Relaxed structures from a DFT study of a Si vacancy near the interface of pseudomorphic Ge on Si(001)

They can include metastable forms and reference structures, such as a clean host or a free molecule. Learned potentials proposed many of the starting structures, and made any amorphous part.

A periodic cell (Ge120Si119, charge -4), relaxed in r2SCAN:
239
Lattice="12.174 0 0 0 12.174 0 0 0 33.8162" pbc="T T T"
Ge 7.911 0.61 0.707
Ge 11.563 1.828 0.711
Ge 3.043 3.044 0.709
Ge 6.695 4.262 0.709
Ge 10.347 5.48 0.708
Ge 1.825 6.697 0.709
Ge 5.478 7.914 0.707
Ge 9.129 9.132 0.707
Ge 0.607 10.349 0.709
Ge 4.261 11.565 0.709
Ge 12.172 0.001 2.178
Ge 3.652 1.217 2.178
Ge 7.303 2.436 2.178
Ge 10.954 3.654 2.179
Ge 2.434 4.871 2.178
Ge 6.086 6.088 2.18
Ge 9.738 7.306 2.178
Ge 1.215 8.523 2.179
Ge 4.869 9.739 2.179
Ge 8.52 10.957 2.179
Ge 1.827 0.608 3.638
Ge 5.477 1.828 3.639
Ge 9.128 3.045 3.64
Ge 0.608 4.263 3.638
Ge 4.261 5.479 3.639
Ge 7.912 6.699 3.64
Ge 11.563 7.914 3.64
Ge 3.042 9.132 3.639
Ge 6.695 10.348 3.641
Ge 10.345 11.567 3.639
Ge 6.085 0 5.101
Ge 9.738 1.22 5.103
Ge 1.218 2.434 5.1
Ge 4.869 3.653 5.103
Ge 8.521 4.871 5.102
Ge 0.001 6.088 5.104
Ge 3.651 7.305 5.102
Ge 7.304 8.524 5.106
Ge 10.953 9.74 5.104
Ge 2.433 10.957 5.104
Ge 7.91 0.61 6.565
Ge 11.567 1.827 6.565
Ge 3.043 3.044 6.565
Ge 6.696 4.263 6.567
Ge 10.349 5.479 6.566
Ge 1.828 6.697 6.568
Ge 5.476 7.913 6.567
Ge 9.13 9.133 6.571
Ge 0.606 10.349 6.568
Ge 4.26 11.565 6.566
Ge 12.171 0.002 8.032
Ge 3.65 1.217 8.03
Ge 7.304 2.436 8.031
Ge 10.96 3.652 8.028
Ge 2.437 4.869 8.031
Ge 6.085 6.086 8.033
Ge 9.74 7.304 8.032
Ge 1.217 8.523 8.032
Ge 4.868 9.74 8.032
Ge 8.521 10.962 8.034
Ge 1.825 0.608 9.493
Ge 5.475 1.831 9.493
Ge 9.136 3.039 9.489
Ge 0.61 4.264 9.493
Ge 4.261 5.476 9.499
Ge 7.914 6.694 9.492
Ge 11.566 7.914 9.496
Ge 3.042 9.132 9.497
Ge 6.694 10.35 9.494
Ge 10.347 11.571 9.5
Ge 6.086 0.006 10.956
Ge 9.747 1.226 10.97
Ge 1.218 2.436 10.957
Ge 4.862 3.648 10.968
Ge 8.524 4.862 10.95
Ge 0.003 6.088 10.961
Ge 3.648 7.303 10.959
Ge 7.306 8.521 10.954
Ge 10.96 9.743 10.959
Ge 2.43 10.957 10.961
Ge 7.912 0.612 12.422
Ge 11.576 1.841 12.434
Ge 3.034 3.033 12.437
Ge 6.7 4.258 12.417
Ge 10.347 5.475 12.416
Ge 1.825 6.7 12.43
Ge 5.48 7.914 12.415
Ge 9.132 9.13 12.417
Ge 0.608 10.345 12.431
Ge 4.261 11.57 12.417
Ge 0.004 0.005 13.89
Ge 3.629 1.197 13.906
Ge 7.304 2.436 13.893
Ge 10.982 3.678 13.905
Ge 2.427 4.864 13.893
Ge 6.088 6.084 13.875
Ge 9.752 7.302 13.875
Ge 1.219 8.523 13.903
Ge 4.86 9.739 13.873
Ge 8.527 10.957 13.88
Ge 5.468 1.821 15.346
Ge 9.142 3.051 15.343
Ge 4.259 5.49 15.335
Ge 7.919 6.7 15.326
Ge 6.693 10.345 15.325
Ge 10.356 11.548 15.345
Ge 1.821 0.549 15.392
Ge 0.615 4.32 15.402
Ge 11.559 7.909 15.358
Ge 3.055 9.139 15.357
Ge 9.744 1.209 16.796
Ge 1.218 2.432 16.8
Ge 4.862 3.661 16.798
Ge 8.558 4.891 16.804
Ge 3.61 7.289 16.82
Ge 7.307 8.522 16.791
Ge 11.015 9.755 16.835
Ge 6.052 12.152 16.804
Ge 0.128 6.195 16.912
Ge 2.304 10.848 16.908
Si 7.901 0.593 18.184
Si 11.591 1.746 18.212
Si 3.015 3.12 18.214
Si 6.707 4.277 18.183
Si 10.401 5.513 18.2
Si 5.468 7.925 18.17
Si 9.146 9.12 18.172
Si 4.207 11.53 18.194
Si 1.825 7.176 18.415
Si 0.633 9.856 18.437
Si 3.62 1.228 19.52
Si 7.303 2.434 19.527
Si 10.99 3.638 19.519
Si 2.413 5.05 19.484
Si 6.1 6.11 19.535
Si 8.506 10.934 19.537
Si 0.018 11.988 19.487
Si 9.838 7.355 19.579
Si 4.765 9.685 19.573
Si 11.801 8.124 20.721
Si 2.792 8.922 20.705
Si 1.797 0.553 20.866
Si 5.464 1.819 20.875
Si 9.145 3.05 20.873
Si 0.635 4.317 20.867
Si 4.258 5.495 20.887
Si 7.956 6.718 20.867
Si 6.648 10.325 20.864
Si 10.347 11.549 20.89
Si 0.006 6.21 22.148
Si 2.42 10.832 22.146
Si 9.736 1.216 22.228
Si 1.216 2.435 22.194
Si 4.869 3.654 22.226
Si 8.536 4.885 22.228
Si 3.656 7.342 22.22
Si 7.301 8.522 22.24
Si 10.943 9.707 22.23
Si 6.07 12.157 22.229
Si 10.388 5.515 23.545
Si 4.215 11.528 23.544
Si 7.903 0.606 23.584
Si 11.57 1.837 23.577
Si 3.036 3.034 23.577
Si 6.701 4.264 23.583
Si 1.829 6.699 23.566
Si 5.476 7.905 23.592
Si 9.123 9.14 23.597
Si 0.602 10.347 23.569
Si 0.004 0.001 24.933
Si 3.646 1.194 24.922
Si 7.302 2.435 24.945
Si 10.96 3.675 24.923
Si 2.425 4.87 24.932
Si 9.737 7.305 24.941
Si 1.215 8.522 24.933
Si 4.866 9.739 24.94
Si 6.091 6.085 24.952
Si 8.512 10.96 24.956
Si 1.825 0.609 26.302
Si 5.469 1.82 26.297
Si 9.136 3.05 26.297
Si 0.608 4.261 26.303
Si 4.254 5.473 26.3
Si 7.919 6.689 26.311
Si 11.566 7.916 26.302
Si 3.039 9.128 26.303
Si 6.684 10.355 26.311
Si 10.351 11.571 26.302
Si 6.081 0.004 27.672
Si 9.74 1.222 27.663
Si 1.216 2.435 27.666
Si 4.865 3.648 27.661
Si 8.524 4.866 27.672
Si 12.172 6.088 27.666
Si 3.65 7.302 27.664
Si 7.302 8.522 27.664
Si 10.956 9.741 27.665
Si 2.433 10.956 27.666
Si 7.914 0.613 29.026
Si 11.565 1.827 29.03
Si 3.042 3.044 29.03
Si 6.691 4.257 29.026
Si 10.35 5.477 29.032
Si 1.825 6.696 29.03
Si 5.477 7.91 29.027
Si 9.129 9.134 29.027
Si 0.608 10.349 29.03
Si 4.256 11.568 29.033
Si 12.172 0 30.395
Si 3.648 1.219 30.398
Si 7.303 2.435 30.394
Si 10.958 3.652 30.398
Si 2.433 4.87 30.394
Si 6.085 6.085 30.395
Si 9.737 7.306 30.392
Si 1.216 8.522 30.394
Si 4.868 9.739 30.392
Si 8.521 10.96 30.393
Si 1.823 0.61 31.762
Si 5.477 1.828 31.761
Si 9.129 3.044 31.76
Si 0.609 4.262 31.762
Si 4.259 5.479 31.76
Si 7.912 6.696 31.759
Si 11.563 7.914 31.759
Si 3.043 9.131 31.76
Si 6.694 10.349 31.758
Si 10.346 11.567 31.76
Si 6.086 0 33.115
Si 9.737 1.218 33.117
Si 1.216 2.435 33.12
Si 4.869 3.653 33.117
Si 8.521 4.87 33.116
Si 12.173 6.088 33.117
Si 3.651 7.304 33.117
Si 7.303 8.523 33.113
Si 10.955 9.739 33.116
Si 2.434 10.957 33.117

A periodic cell (Ge120Si119, charge -4), relaxed in r2SCAN:
239
Lattice="12.174 0 0 0 12.174 0 0 0 33.8162" pbc="T T T"
Ge 7.92 0.614 0.707
Ge 11.574 1.83 0.708
Ge 3.051 3.048 0.705
Ge 6.702 4.266 0.707
Ge 10.354 5.483 0.709
Ge 1.835 6.701 0.706
Ge 5.487 7.92 0.705
Ge 9.138 9.136 0.709
Ge 0.618 10.353 0.705
Ge 4.269 11.571 0.705
Ge 12.171 0 2.179
Ge 3.649 1.219 2.178
Ge 7.3 2.436 2.179
Ge 10.952 3.651 2.179
Ge 2.431 4.87 2.177
Ge 6.083 6.089 2.177
Ge 9.735 7.305 2.18
Ge 1.213 8.523 2.178
Ge 4.867 9.742 2.178
Ge 8.517 10.958 2.179
Ge 1.82 0.612 3.64
Ge 5.472 1.828 3.641
Ge 9.123 3.045 3.642
Ge 0.602 4.264 3.639
Ge 4.254 5.48 3.639
Ge 7.905 6.696 3.641
Ge 11.559 7.915 3.641
Ge 3.038 9.133 3.638
Ge 6.689 10.348 3.642
Ge 10.341 11.567 3.64
Ge 9.723 1.214 5.106
Ge 1.199 2.434 5.104
Ge 4.853 3.65 5.104
Ge 8.503 4.866 5.106
Ge 12.156 6.084 5.105
Ge 3.635 7.302 5.102
Ge 7.287 8.517 5.106
Ge 10.938 9.736 5.106
Ge 2.419 10.954 5.102
Ge 6.071 12.172 5.103
Ge 7.895 0.605 6.571
Ge 11.545 1.827 6.572
Ge 3.024 3.042 6.568
Ge 6.676 4.256 6.572
Ge 10.327 5.476 6.571
Ge 1.808 6.694 6.569
Ge 5.458 7.905 6.57
Ge 9.11 9.126 6.572
Ge 0.591 10.346 6.567
Ge 4.244 11.562 6.568
Ge 3.623 1.21 8.032
Ge 7.277 2.426 8.038
Ge 10.924 3.648 8.04
Ge 2.407 4.864 8.035
Ge 6.053 6.075 8.041
Ge 9.707 7.297 8.039
Ge 1.188 8.516 8.034
Ge 4.842 9.731 8.033
Ge 8.491 10.947 8.037
Ge 12.147 12.169 8.032
Ge 1.797 0.602 9.497
Ge 5.446 1.815 9.498
Ge 9.095 3.042 9.507
Ge 0.578 4.258 9.497
Ge 4.227 5.465 9.509
Ge 7.876 6.688 9.504
Ge 11.534 7.907 9.498
Ge 3.014 9.124 9.495
Ge 6.662 10.336 9.503
Ge 10.319 11.556 9.493
Ge 9.704 1.204 10.958
Ge 1.183 2.428 10.959
Ge 4.826 3.628 10.973
Ge 8.468 4.864 10.979
Ge 12.135 6.08 10.965
Ge 3.611 7.296 10.964
Ge 7.26 8.51 10.974
Ge 10.92 9.731 10.964
Ge 2.395 10.945 10.962
Ge 6.037 12.158 10.965
Ge 7.87 0.596 12.412
Ge 11.533 1.813 12.418
Ge 3.003 3.009 12.443
Ge 6.633 4.262 12.449
Ge 10.303 5.475 12.428
Ge 1.786 6.689 12.43
Ge 5.426 7.906 12.44
Ge 9.092 9.119 12.427
Ge 0.573 10.33 12.43
Ge 4.211 11.547 12.439
Ge 3.58 1.169 13.928
Ge 7.257 2.414 13.879
Ge 10.916 3.636 13.874
Ge 2.404 4.855 13.882
Ge 6.002 6.086 13.926
Ge 9.701 7.298 13.899
Ge 1.168 8.504 13.905
Ge 4.796 9.72 13.916
Ge 8.473 10.948 13.88
Ge 12.14 12.163 13.885
Ge 5.433 1.803 15.344
Ge 9.087 3.031 15.33
Ge 0.576 4.246 15.321
Ge 7.856 6.693 15.346
Ge 6.645 10.336 15.338
Ge 10.309 11.553 15.327
Ge 1.764 0.52 15.416
Ge 4.16 5.508 15.413
Ge 11.522 7.898 15.375
Ge 2.973 9.102 15.404
Ge 9.702 1.206 16.794
Ge 1.186 2.422 16.789
Ge 4.836 3.643 16.795
Ge 8.492 4.862 16.792
Ge 0.002 6.055 16.813
Ge 7.225 8.513 16.815
Ge 10.916 9.754 16.817
Ge 6.017 12.143 16.818
Ge 2.275 10.837 16.95
Ge 3.464 7.297 16.952
Si 7.873 0.586 18.196
Si 11.538 1.83 18.193
Si 3.022 3.027 18.193
Si 6.671 4.262 18.19
Si 10.319 5.5 18.177
Si 5.394 7.906 18.223
Si 9.086 9.1 18.181
Si 4.184 11.506 18.227
Si 1.586 6.791 18.445
Si 0.455 10.121 18.445
Si 3.627 1.198 19.546
Si 7.3 2.435 19.536
Si 10.971 3.68 19.529
Si 2.442 4.874 19.519
Si 6.149 6.113 19.548
Si 10.014 7.405 19.523
Si 8.482 10.929 19.543
Si 12.132 12.158 19.52
Si 4.694 9.673 19.615
Si 0.256 8.205 20.261
Si 8.077 6.756 20.82
Si 1.8 0.578 20.898
Si 5.473 1.823 20.89
Si 9.146 3.059 20.881
Si 0.644 4.27 20.904
Si 4.288 5.502 20.887
Si 2.745 9.022 20.907
Si 6.623 10.318 20.883
Si 10.333 11.56 20.906
Si 0.136 6.279 22.028
Si 11.16 9.658 22.031
Si 9.752 1.23 22.238
Si 1.235 2.428 22.24
Si 4.898 3.67 22.237
Si 8.585 4.921 22.211
Si 7.378 8.526 22.217
Si 6.102 12.172 22.243
Si 3.688 7.333 22.253
Si 2.458 10.933 22.254
Si 10.483 5.574 23.46
Si 9.286 9.141 23.467
Si 7.939 0.615 23.592
Si 11.586 1.837 23.598
Si 3.07 3.049 23.595
Si 6.749 4.287 23.573
Si 1.865 6.685 23.582
Si 5.545 7.916 23.576
Si 0.614 10.373 23.583
Si 4.281 11.572 23.597
Si 7.342 2.455 24.94
Si 11.007 3.724 24.882
Si 6.129 6.096 24.948
Si 9.802 7.326 24.887
Si 1.253 8.532 24.924
Si 4.918 9.739 24.939
Si 8.601 10.935 24.888
Si 0.025 0.01 24.958
Si 3.685 1.226 24.956
Si 2.466 4.876 24.956
Si 1.855 0.62 26.314
Si 5.517 1.843 26.307
Si 9.185 3.085 26.272
Si 0.637 4.27 26.303
Si 4.298 5.485 26.309
Si 7.976 6.71 26.274
Si 11.604 7.926 26.29
Si 3.079 9.134 26.294
Si 6.762 10.351 26.273
Si 10.375 11.575 26.305
Si 6.133 0.001 27.646
Si 9.771 1.243 27.647
Si 7.348 8.526 27.648
Si 1.241 2.445 27.67
Si 4.903 3.662 27.673
Si 8.56 4.888 27.654
Si 0.027 6.099 27.662
Si 3.682 7.312 27.664
Si 10.988 9.744 27.661
Si 2.47 10.958 27.663
Si 7.946 0.628 29.014
Si 11.589 1.833 29.029
Si 3.07 3.055 29.028
Si 6.732 4.276 29.024
Si 10.378 5.488 29.028
Si 1.853 6.704 29.026
Si 5.515 7.922 29.015
Si 9.161 9.139 29.024
Si 0.639 10.353 29.025
Si 4.3 11.573 29.015
Si 0.02 0.003 30.391
Si 3.675 1.22 30.386
Si 7.327 2.444 30.389
Si 10.976 3.658 30.393
Si 2.454 4.877 30.395
Si 6.11 6.097 30.39
Si 9.759 7.311 30.392
Si 1.238 8.527 30.393
Si 4.897 9.745 30.385
Si 8.546 10.969 30.382
Si 1.846 0.614 31.754
Si 5.497 1.835 31.753
Si 9.149 3.05 31.76
Si 0.626 4.266 31.759
Si 4.281 5.488 31.757
Si 7.932 6.704 31.759
Si 11.583 7.919 31.759
Si 3.067 9.138 31.753
Si 6.718 10.359 31.753
Si 10.366 11.571 31.757
Si 6.098 0.005 33.111
Si 9.75 1.22 33.116
Si 1.228 2.435 33.113
Si 4.88 3.657 33.111
Si 8.531 4.873 33.116
Si 0.01 6.089 33.116
Si 3.664 7.31 33.112
Si 7.316 8.529 33.112
Si 10.966 9.742 33.116
Si 2.447 10.959 33.111

A periodic cell (Ge120Si119, charge -3, net moment 1 μB), relaxed in r2SCAN:
239
Lattice="12.174 0 0 0 12.174 0 0 0 33.8162" pbc="T T T"
Ge 7.905 0.607 0.708
Ge 11.556 1.824 0.707
Ge 3.034 3.043 0.708
Ge 6.686 4.26 0.708
Ge 10.338 5.475 0.705
Ge 1.815 6.694 0.707
Ge 5.47 7.911 0.709
Ge 9.12 9.126 0.706
Ge 0.598 10.345 0.707
Ge 4.253 11.564 0.709
Ge 0 0.001 2.177
Ge 3.653 1.22 2.179
Ge 7.304 2.436 2.178
Ge 10.955 3.653 2.177
Ge 2.433 4.872 2.178
Ge 6.087 6.089 2.18
Ge 9.738 7.304 2.177
Ge 1.217 8.523 2.178
Ge 4.87 9.741 2.179
Ge 8.521 10.957 2.177
Ge 1.829 0.61 3.64
Ge 5.482 1.829 3.641
Ge 9.133 3.046 3.64
Ge 0.61 4.262 3.64
Ge 4.263 5.481 3.641
Ge 7.916 6.7 3.641
Ge 11.567 7.915 3.639
Ge 3.046 9.133 3.64
Ge 6.698 10.352 3.641
Ge 10.35 11.568 3.638
Ge 6.1 0.006 5.107
Ge 9.751 1.223 5.104
Ge 1.23 2.439 5.104
Ge 4.881 3.658 5.106
Ge 8.532 4.875 5.105
Ge 0.011 6.092 5.103
Ge 3.665 7.311 5.105
Ge 7.318 8.53 5.106
Ge 10.968 9.745 5.103
Ge 2.448 10.962 5.106
Ge 7.929 0.617 6.572
Ge 11.581 1.831 6.568
Ge 3.059 3.047 6.57
Ge 6.71 4.269 6.572
Ge 10.361 5.485 6.567
Ge 1.84 6.702 6.567
Ge 5.495 7.922 6.57
Ge 9.146 9.142 6.572
Ge 0.623 10.353 6.567
Ge 4.277 11.571 6.573
Ge 0.024 0.008 8.034
Ge 3.679 1.225 8.04
Ge 7.327 2.446 8.038
Ge 10.98 3.661 8.031
Ge 2.457 4.878 8.032
Ge 6.112 6.1 8.036
Ge 9.762 7.315 8.032
Ge 1.241 8.531 8.033
Ge 4.898 9.749 8.04
Ge 8.55 10.971 8.041
Ge 1.851 0.615 9.498
Ge 5.508 1.832 9.506
Ge 9.158 3.058 9.499
Ge 0.633 4.272 9.496
Ge 4.285 5.491 9.494
Ge 7.942 6.711 9.502
Ge 11.59 7.924 9.496
Ge 3.07 9.14 9.498
Ge 6.729 10.358 9.505
Ge 10.379 11.584 9.508
Ge 6.134 0.01 10.977
Ge 9.778 1.245 10.975
Ge 1.245 2.445 10.96
Ge 4.9 3.669 10.958
Ge 8.565 4.889 10.965
Ge 0.035 6.102 10.962
Ge 3.683 7.316 10.963
Ge 7.345 8.535 10.976
Ge 10.993 9.751 10.964
Ge 2.47 10.967 10.965
Ge 7.97 0.612 12.447
Ge 11.602 1.864 12.446
Ge 3.072 3.059 12.416
Ge 6.734 4.277 12.412
Ge 10.393 5.5 12.437
Ge 1.858 6.716 12.43
Ge 5.512 7.927 12.427
Ge 9.18 9.141 12.442
Ge 0.645 10.357 12.428
Ge 4.302 11.572 12.428
Ge 0.029 0.016 13.882
Ge 3.688 1.234 13.875
Ge 7.348 2.458 13.879
Ge 11.024 3.704 13.928
Ge 2.466 4.882 13.885
Ge 6.132 6.097 13.88
Ge 9.81 7.325 13.917
Ge 1.263 8.541 13.904
Ge 4.906 9.746 13.9
Ge 8.602 10.961 13.924
Ge 1.856 0.625 15.323
Ge 5.519 1.84 15.33
Ge 9.173 3.068 15.343
Ge 4.298 5.491 15.327
Ge 7.962 6.709 15.338
Ge 6.751 10.352 15.347
Ge 0.67 4.354 15.417
Ge 11.635 7.943 15.405
Ge 3.084 9.148 15.374
Ge 10.445 11.538 15.41
Ge 6.113 0.01 16.792
Ge 9.771 1.228 16.794
Ge 1.246 2.45 16.789
Ge 4.905 3.665 16.794
Ge 8.59 4.901 16.817
Ge 3.692 7.291 16.814
Ge 7.382 8.531 16.815
Ge 2.431 10.99 16.813
Ge 11.141 9.75 16.949
Ge 0.158 6.209 16.952
Si 7.936 0.608 18.189
Si 11.585 1.843 18.192
Si 3.069 3.041 18.192
Si 6.736 4.284 18.195
Si 10.423 5.538 18.228
Si 5.522 7.944 18.181
Si 9.214 9.139 18.222
Si 4.288 11.544 18.177
Si 1.982 6.921 18.445
Si 0.846 10.253 18.444
Si 3.637 1.19 19.529
Si 7.308 2.434 19.536
Si 10.982 3.671 19.546
Si 2.478 4.885 19.522
Si 6.128 6.114 19.543
Si 4.593 9.637 19.524
Si 8.459 10.93 19.547
Si 12.167 12.17 19.519
Si 9.915 7.371 19.614
Si 2.176 8.837 20.252
Si 6.533 10.286 20.821
Si 1.792 0.599 20.904
Si 5.464 1.809 20.881
Si 9.137 3.046 20.89
Si 0.635 4.291 20.898
Si 4.278 5.481 20.907
Si 7.987 6.725 20.884
Si 11.865 8.022 20.906
Si 10.32 11.542 20.886
Si 3.448 7.384 22.027
Si 2.3 10.762 22.025
Si 9.712 1.198 22.237
Si 1.201 2.441 22.24
Si 4.859 3.636 22.239
Si 8.509 4.871 22.243
Si 7.232 8.516 22.218
Si 6.024 12.121 22.211
Si 12.152 6.111 22.254
Si 10.922 9.71 22.252
Si 5.323 7.903 23.465
Si 4.128 11.467 23.46
Si 7.861 0.582 23.573
Si 11.541 1.819 23.595
Si 3.024 3.031 23.599
Si 6.672 4.253 23.593
Si 10.33 5.471 23.597
Si 1.823 6.67 23.583
Si 9.066 9.126 23.576
Si 0.572 10.358 23.58
Si 3.603 1.144 24.883
Si 7.27 2.413 24.94
Si 6.008 6.108 24.887
Si 9.693 7.302 24.94
Si 1.184 8.51 24.924
Si 4.809 9.715 24.888
Si 8.481 10.946 24.948
Si 10.926 3.642 24.956
Si 2.412 4.857 24.958
Si 12.145 12.166 24.955
Si 1.8 0.598 26.304
Si 5.427 1.784 26.27
Si 9.095 3.025 26.307
Si 0.583 4.249 26.313
Si 4.236 5.467 26.305
Si 7.848 6.693 26.272
Si 11.533 7.908 26.294
Si 3.007 9.117 26.29
Si 6.635 10.331 26.275
Si 10.313 11.558 26.307
Si 4.84 3.624 27.645
Si 8.476 4.867 27.645
Si 7.263 8.515 27.649
Si 9.708 1.206 27.674
Si 1.196 2.423 27.671
Si 12.141 6.083 27.662
Si 3.623 7.297 27.662
Si 10.928 9.73 27.664
Si 2.409 10.943 27.662
Si 6.05 12.154 27.654
Si 7.879 0.594 29.024
Si 11.541 1.815 29.03
Si 3.022 3.036 29.029
Si 6.664 4.241 29.015
Si 10.31 5.471 29.015
Si 1.798 6.69 29.025
Si 5.449 7.905 29.025
Si 9.096 9.122 29.016
Si 0.583 10.339 29.027
Si 4.233 11.556 29.028
Si 3.633 1.211 30.394
Si 7.282 2.424 30.389
Si 10.932 3.649 30.386
Si 2.415 4.866 30.39
Si 6.062 6.074 30.383
Si 9.712 7.298 30.384
Si 1.196 8.516 30.393
Si 4.849 9.732 30.393
Si 8.498 10.946 30.389
Si 12.154 12.166 30.394
Si 1.808 0.604 31.759
Si 5.46 1.821 31.759
Si 9.111 3.036 31.753
Si 0.588 4.257 31.753
Si 4.242 5.474 31.757
Si 7.891 6.686 31.752
Si 11.542 7.907 31.753
Si 3.025 9.126 31.759
Si 6.677 10.341 31.759
Si 10.328 11.557 31.756
Si 9.728 1.213 33.113
Si 1.205 2.434 33.114
Si 4.857 3.65 33.116
Si 8.509 4.864 33.112
Si 12.161 6.085 33.113
Si 3.641 7.302 33.117
Si 7.292 8.514 33.113
Si 10.943 9.734 33.114
Si 2.424 10.954 33.117
Si 6.077 12.17 33.117
